First-principles data

iridium (Fm-3m, No. 225), N at an interstitial site (N_i), lowest-energy site, N coordinated by 4 Ir, N from NH3 with H2 released | r2SCAN meta-GGA (remark: this method missed its lab check on heats of solution) | heat of solution without zero-point correction 3.94 eV | ZPE-corrected solution energy 3.56 eV
the reaction Ru(cyclo[CH2CHCHCHCHCH])* → Ru* + cyclo[CH2CHCHCHCHCH]* on Ru(0001) precovered with 9.8 O per nm², 1.02 nm² cell | harmonic transition-state theory on r2SCAN+rVV10//rev-vdW-DF2 (remark: the same calculation in rev-vdW-DF2 missed its lab check on clean surfaces' barriers; the barrier may be too high, as the path starts above the reactants' lowest state; the layer rearranges into a higher form than its reference, and a lower one may exist; DFT didn't follow the whole path) | log10(k_f/s⁻¹) at 200 °C -17.5 | log10(k_f/s⁻¹) at 300 °C -12.4 | log10(k_f/s⁻¹) at 400 °C -8.9